K2NaCrF6 in Fm-3m, cubic / r2SCAN+U / calculated density: 3.17 g/cm3 / energy relative to the most stable decomposition products: -43 meV per atom
YMgAu2 in Fm-3m, wavelength: 633, thickness: 10 / PBE, for the best-conducting or the mean polarisation / lowest plasmon excitation energy (polarization-averaged or polarized along the best-conducting direction): 11.12 eV
Sb2TeSe2 in R-3m, rhombohedral / r2SCAN+rVV10 / calculated density: 6.07 g/cm3 / E_coh per atom: 2.89 eV/atom
Li2Si6O13 in C2, monoclinic / r2SCAN, of the electrons alone, at long wavelengths / birefringence Δn: 0.015 / index of refraction: 1.492
HoHf3TaC5 in R3m, rhombohedral / PBEsol, quasi-harmonic to first order / PBEsol coefficient of linear thermal expansion (CLTE) at 300 K, averaged over the three axes: 6.2 ppm/°C / average linear thermal expansion coefficient from 300 to 1000 K calculated with PBEsol: 7.2 ppm/°C / Grüneisen γ (PBEsol, 300 K): 1.71
Ga6S7 in P-3m1, trigonal / DFT (r2SCAN) / electronic dielectric permittivity εel (r2SCAN meta-GGA): 5.66
RbBiOSe in P4/nmm, tetragonal / an optimally tuned hybrid (PBE-based, with a spin-orbit correction) / computed direct–fundamental bandgap difference (optimally tuned hybrid functional): 0.06 eV
NaZr2N3 in Immm, orthorhombic / DFT (r2SCAN) / cell volume per atom: 12.3 Å³ per atom
Ba2ZnO2Br2 in C2/m, monoclinic / HSE06, on the structure from r2SCAN+rVV10, of the electrons alone, at long wavelengths / Δn (HSE06): 0.048 / n (HSE06): 1.861
LaAg2In in Fm-3m, cubic / DFT (r2SCAN) / calculated density: 8.35 g/cm3 / energy relative to the most stable decomposition products: 15 meV per atom / E_coh per atom: 3.42 eV/atom / D(EF): 0.36 per eV per atom
CsCaSb in P63/mmc, hexagonal / r2SCAN+rVV10 / enthalpy of formation: -0.80 eV/atom
TiWRe2 in Fm-3m / DFT (r2SCAN) / ⟨σ_abs⟩/V over the 700–1350 nm band for a small sphere in H₂O: 2.2 μm² per μm³ / ⟨σ_abs⟩/V over the 400–700 nm band for a small sphere in H₂O: 9.7 μm² per μm³
barium hydride iodide (BaHI) in P4/nmm, tetragonal / r2SCAN+rVV10 / effective hole mass mh* along the direction of largest mass: 1.07 mₑ / splitting between the top two valence bands at the VBM: 1.07 eV / minimum CB to CB+1 separation ΔE_min around the CBM: 1.11 eV / minimum VB1–VB2 splitting over states near the VBM: 0.93 eV / averaged effective mass of the heavier carrier type (electron or hole): 0.81 mₑ / average effective mass m* of the heavier charge carrier relative to that of the lighter one: 1.69
Sr2AlVO6 in Fm-3m, cubic, temperature: 600, bands: hse06, doping: 21 / Boltzmann transport at a constant relaxation time (r2SCAN's bands fitted to HSE06's, with spin-orbit coupling) / Seebeck coefficient at 600 K and an electron concentration of 10²¹ cm⁻³ in the constant relaxation time approximation: -190 uV/K / conductivity effective mass m*c at 600 K for an electron concentration of 10²¹ cm⁻³: 1.67 mₑ / Nv*K* at 600 K for an electron density of 10²¹ cm⁻³: 4.3 / n-type PF_max (600 K, τ = 10 fs): 61.1 μW/(cm K²) / best-axis power factor S²σ at optimal electron doping at 600 K for a relaxation time of 10 fs: 61.1 μW/(cm K²) / thermoelectric power factor (PF) anisotropy ratio, best/worst axis, with electron doping optimized for the best axis (T = 600 K): 1.0
gamma-copper(I) iodide in F-43m, cubic / r2SCAN+rVV10 / calculated density: 5.92 g/cm3 / energy relative to the most stable decomposition products: 26 meV per atom / E_coh per atom: 2.96 eV/atom; vs experiment: density = 5.68 g/cm³ (marshite, cubic, specific gravity), cohesive energy = 123 kcal/mol (four-coordinate structure)
niobium dioxyfluoride (NbO2F) in Cmmm, orthorhombic / DFT (r2SCAN) / calculated density: 3.67 g/cm3 / E_coh per atom: 6.28 eV/atom; vs experiment: NbO2F (cubic, Pm-3m): density = 4 g/cm³ (298 K)